- Sb2F7 (P21/m), interstitial H: the study of a defect (r2SCAN+rVV10, against HSE06's band edges) defect's formation energy in mid-gap, under the growth that favours it 0.51 eV
- (130) orthorhombic Ti3SiN surface (No. 63): DFT (r2SCAN) (remark: on (130), with the saddle 0.48 eV below the gas) barrier to splitting gaseous H2 in r2SCAN 0 eV
- spinel NiRh2S4: r2SCAN+rVV10 (remark: with most of the surface rearranged) elongation of the equilibrium shape 1, flatness of the equilibrium shape 1, mean surface energy of the equilibrium shape 1.127 J/m², formation energy of a 5 nm particle -0.455 eV per atom, sphericity of the equilibrium shape 0.94
- trigonal Sb3TeI4Cl3 (No. 156): vdW-DF3-opt2 net magnetic moment 0.00 μB per atom
- monoclinic Hf6C5N (No. 12), P at infinite dilution: DFT (r2SCAN) heat of solution of P -0.88 eV, heat of solution of P at saturation 1.42 eV, change of volume by one atom of P 12.0 Å³
- Ruddlesden–Popper Li2SrTa2O7 (No. 63): DFT (r2SCAN) net magnetic moment 0.00 μB per atom
- tetragonal CeCu4Al8 (No. 139): r2SCAN+rVV10 volume 15.2 Å³ per atom
- rocksalt lithium chloride: DFT (r2SCAN) net magnetic moment 0.00 μB per atom
- ScRe2O6 (P21/c), (11-1) surface: r2SCAN+rVV10 work function 5.50 eV
- (100) monoclinic Rh4Al13 surface (No. 12): DFT (r2SCAN) work function 4.14 eV
- orthorhombic SrCd4Sn2 (No. 65): DFT (r2SCAN) density 6.99 g/cm³, energy above competing phases 35 meV/atom, cohesive energy 2.05 eV/atom, states at Fermi level 0.25 per eV per atom
- (114) tetragonal Cu7HgIn8Te16 surface (No. 82): DFT (r2SCAN) surface energy 0.30 J/m²
- enargite-type Cu3SbS4: r2SCAN+rVV10 formation energy -0.30 eV per atom [measured: Cu3SbS4 (I-42m): formation enthalpy -200 kJ/mol (298 K, EMF)]
- cubic Ca3In2Ge3O12 (No. 230), neutral O vacancy, O-rich: DFT (r2SCAN) formation energy 4.19 eV
- aragonite-type lanthanum borate: r2SCAN+rVV10 density 5.36 g/cm³, energy above competing phases -64 meV/atom, cohesive energy 7.21 eV/atom [measured: LaBO3 (high-temperature monoclinic, P21/m): density 5.12 g/cm³ (X-ray density)]
- (11-1) α-zinc pyrovanadate surface: DFT (r2SCAN) adsorption energy of H2O by r2SCAN -1.06 eV
- tetragonal PbMg8Hg7Zn16S32 (No. 111): r2SCANh calculated band gap 1.90 eV
- tetragonal Sc8Te (No. 139): DFT-PBEsol density 3.93 g/cm³, energy above competing phases 92 meV/atom, states at Fermi level 1.45 per eV per atom
- monoclinic Ag2ZnIn2S5 (No. 8): DFT (r2SCAN) formation energy -0.64 eV per atom
- (001) tetragonal Zr3SiO8 surface (No. 121): DFT (r2SCAN) adsorption energy of H2O on a metal or metalloid ion -1.30 eV, adsorption energy of NH3 on a metal or metalloid ion -1.37 eV, adsorption energy of H2O on a metal or metalloid ion less that of NH3 0.07 eV
- (111) triclinic Ca4ZrN4 surface (No. 2): DFT (r2SCAN) surface energy 1.23 J/m²
- (011) monoclinic HfZrO surface (No. 14): DFT (r2SCAN) adsorption energy of whole NH3 in r2SCAN -1.13 eV
- orthorhombic Gd2AgAl3 (No. 25): DFT (r2SCAN) (remark: the magnetic order is undecided) net magnetic moment 2.50 μB per atom
- orthorhombic Mg2ZnSeS2 (No. 36), atoms: as cut: G0W0@r2SCAN calculated band gap by G0W0 4.62 eV
- triclinic FeSc7W12O48 (No. 1): DFT (r2SCAN) (remark: the magnetic order is undecided) largest atomic moment 3.97 μB, magnetisation 0.05 T, lead of parallel spins over the best other order 0.0 meV per magnetic atom
- HfCoGa (P-62m): r2SCAN, from the Fermi surface mean plasma frequency 2.60 eV
- orthorhombic BaPdGa (No. 62): DFT (r2SCAN) formation energy -0.61 eV per atom
- trigonal GaSiO3 (No. 162): r2SCAN+rVV10 density-of-states mass of the electrons 0.43 mₑ, density-of-states mass of the holes 0.89 mₑ, electrons' least distance to the next band, among the states near their edge 1.83 eV, electron mass in the lightest direction 0.34 mₑ, electron mass in the heaviest direction 0.50 mₑ, distance from the electrons' edge to the other spin's 0.00 eV
- orthorhombic Al10Ge2O19 (No. 36): DFT (r2SCAN) net magnetic moment 0.00 μB per atom
- monoclinic BiInS3 (No. 11): the study of doping limits (r2SCAN+rVV10, against HSE06's band edges) n-type doping limit below the conduction-band bottom 0.23 eV, p-type doping limit above the valence-band top 0.63 eV, higher doping limit 0.63 eV
- Ce2SnO2 (I4/mmm): DFT (r2SCAN) net magnetic moment 0.00 μB per atom
- orthorhombic Sc4S3 (No. 65): DFT (r2SCAN) formation energy -1.81 eV per atom